Computed values

At the LDA level, Zr2Ba2O5 (P4/mmm) (remark: doubtful: it includes the strain energy of another functional's geometry) shows a ΔHf of -3.3 eV/atom.

At the PBEsol level, Zn3Np (Pm-3m) (remark: not the ground state) shows a ΔHf of 0.4 eV/atom.